Q: What does Meep, on r2SCAN with the gap of HSE06 give for rhombohedral TlLaSn$_{3}$Se$_{5}$ in #160 (gap: HSE06, wavelength: 450, period: 123, width: 37, height: 185)?
A: The extinction ratio of the wire-grid polariser at a wavelength of 450 nm is 45.3 dB and the pass-axis transmittance of the wire grid at 450 nm is 56 %.